First-principles data

formula; symmetry; case; theory; result
MgFe3Al2Si2N8; P-4; -; DFT (r2SCAN); "volumetric mass density 4.04 g cm⁻³; energy above the convex hull of competing phases 78 meV per atom; cohesive energy per atom 5.32 eV/atom; electronic density of states at the Fermi level N(E_F) 0.44 per eV per atom"
RaSnS3; Pnma; -; HSE06+D3; computed band gap E_g 1.81 eV
PtAuInBi; Pmm2; -; DFT (r2SCAN); incompressibility 99 GPa
SrRu2Rh2B4(110) surface; P-4; -; DFT (r2SCAN); vacuum work function 2.67 eV
MgMnPt2O6; R3; -; r²SCAN+U; V/N 11.1 Å³ per atom
InSnBi(11-22) surface; P63/mmc; -; r²SCAN+rVV10; specific surface energy 0.48 J m⁻²
cadmium orthosilicate; Fd-3m; -; DFT (r2SCAN); heat of formation -1.95 eV/atom
MgGa2Si2As4; C2/m; temperature: 300; r²SCAN+rVV10; "largest principal value of the r2SCAN BTE lattice thermal conductivity tensor at 300 K 7.14 W/(m K); isotopically pure average lattice thermal conductivity at 300 K (r2SCAN, BTE) 5.69 W/(m K); τ_4ph⁻¹/τ_tot⁻¹ for heat-carrying modes (r2SCAN-BTE, T = 300 K) 8.8 %; mean free path above which phonons carry half of the heat at 300 K (Boltzmann transport, r²SCAN) 34.5 nm; r2SCAN phonon thermal conductivity in the a direction at 300 K from Boltzmann transport theory 2.92 W/(m K); BTE-calculated b-direction phonon thermal conductivity κ_ph at 300 K in r2SCAN 7.14 W/(m K)"